Computed values

[RPBE//rev-vdW-DF2] reaction Sc(Me-amd)3* → Sc(CH3NC(CH3)NCH2)(Me-amd)2* + H* on Al/Sc-terminated Al3Sc(111) precovered with 2.5 CH3CH(CH2)CH3 per nm², 2.03 nm² cell, Me-amd: N,N'-dimethylacetamidinate (remark: the reactant is unbound in this method, so this means little): forward barrier Ea,fwd, referenced to the adsorbed reactant = 1.02 eV
[B3LYP-D4/C-PCM] IM3 in the aqueous-phase attack of H3PO4 on the Si-N bond of SiF3-N(CH3)SiH3 (SiCN cluster model), 3 further explicit waters, etchant at 1 mol/L, associative path; at this point: adduct: internuclear distance of the scissile Si–N bond to the leaving group = 1.954 Å
[DD-PBE0 on HSE06 geometries] cubic diamond (carbon), (Mg(C) + S(C)) complex, charge +1, spin 1/2, about C3v symmetry, nucleus: S with 3 C at 1.75 Å and 1 Mg at 2.16 Å, part of the defect, 2.52 Å from the atom with the most spin (remark: the isotropic part lacks core polarization): isotropic component of the sulfur-33 hyperfine interaction = 272 MHz, ³³S anisotropic hf interaction constant b (A_parallel = a_iso + 2b) = 16.0 MHz
[r²SCAN] a-In-Zn-O (cation ratio In:Zn = 5:1), O atom (bonded to 3 In; to 4 In without the defect; 3.64 Å from the defect) at interstitial H (charge +1; as a hydroxyl; nearest metals Zn at 2.3 Å, In at 2.4 Å, In at 2.4 Å, In at 2.6 Å and In at 3.7 Å) (remark: not checked against measurements; a learned potential made the glass; without the cell's charged background, about 0.2 eV higher per unit of positive charge; with the core hole its sign may differ): O 1s XPS binding energy shift (initial-state approximation) referenced to the mean of all O sites in the defect-free film = -0.19 eV, initial-state ΔBE(O 1s) vs. the same atom without the defect = -0.03 eV